Within MS1, a Bi-on-Se substitution (BiSe) (site 3 of 4) in InGa7Se4S4 [No. 6] (1/8 substitution) (remark: doubtful: it includes the strain energy of another functional's geometry) is found to have a ΔE_sub of 2.32 eV.
Within GAM, a La-on-Y substitution (LaY) in Mg2YGe2 (magnesium yttrium germanide) [No. 139] (1/5 substitution) is found to have a ΔE_sub of -0.56 eV.